DFT results

cubic molybdenum in Im-3m, Ar on a lattice site by r2SCAN + defect scattering theory → dρ_0/dc (c → 0) 8.57 μΩ cm per at.%